Computed values

crystal  system  method  remark  initial-state contribution to the O 1s binding energy shift from the average over O atoms in the defect-free film [eV]  O 1s binding energy shift in the initial-state approximation, relative to the same atom without the defect [eV]
InGaZnO4 (amorphous, low density, 5.53 g/cm³)  O atom (bonded to 2 In and 1 Ga; 3.83 Å from the defect) at an O vacancy holding one H (charge +1; as H on metal; the missing O was bonded to 4 In; nearest metals In at 2.2 Å, In at 2.3 Å, In at 2.5 Å, In at 2.5 Å and Ga at 3.5 Å)  r²SCAN  not checked against measurements; a learned potential made the glass; without the cell's charged background, about 0.2 eV higher per unit of positive charge; with the core hole its sign may differ  0.29  0.14